Computed values

OH-terminated amorphous HfO2 (6.7 OH nm⁻²), reaction O-H* + ZrCp(NMe2)3 → O-Zr(C5H5)(NMe2)2* + HNMe2 (ZrCp(NMe2)3 = (cyclopentadienyl)tris(dimethylamido)zirconium) at a full inhibitor layer of butanethiol (bound by BuSH + OH* → C4H9S* + H2O; 3.3 per nm²), less one molecule per cell,, 1.19 nm² cell by r2SCAN+rVV10 (remark: an unconfirmed saddle; one patch of a glass that a learned potential made) => length of the reacting H–N bond in the transition-state structure 1.48 Å, length of the reacting Zr–O bond in the transition-state structure 2.52 Å, length of the reacting O–H bond in the transition-state structure 1.07 Å, length of the reacting Zr–N bond in the transition-state structure 2.23 Å